crystal	symmetry	system	functional	remark	result	observed
antiperovskite Sc3InN	Pm-3m	-	PBE	-	formation energy -1.13 eV atom⁻¹	-
GaInN2	P3m1	-	PBEsol	doubtful: it includes the strain energy of another functional's geometry	formation energy -0.36 eV atom⁻¹	-
La-Ag-Al compound LaAgAl₃	I4mm	at the lattice parameters of LaCuAl₃	PBE	-	near-Fermi-level density of states (DOS, window half-width ≈ 0.2 eV) 0.269 states/eV per atom	-
wurtzite ZnS	P6₃mc	-	PBEsol	-	calculated direct gap Eg,dir 2.163 eV	band gap = 3.91 eV (2H, 2 K, gap at Gamma)